Calculated properties

| Crystal | Symmetry | Case | Functional | Remark | Result |
|---|---|---|---|---|---|
| IrSi | Pnma | 0.2 at.% excess Si | PBEsol + dilute-defect thermodynamics | the same calculation in r2SCAN missed its lab check on diffusion in compounds; the perfect crystal would probably distort at 0 K; the crystal distorts easily, so it may depend on the cell; may not be converged with the cell's size | Ea,eff for Si_i-mediated diffusion along [001] at 300 °C (formation + migration) 1.89 eV |
| reaction Rh(Me-amd)(CO)2* → Rh(CO)2* + Me-amd* on Rh(111) | - | Me-amd: N,N'-dimethylacetamidinate | RPBE//rev-vdW-DF2 | - | energy barrier for the surface reaction from the adsorbed initial state 0.38 eV; transition-state energy referenced to the vapor-phase reactant -0.59 eV |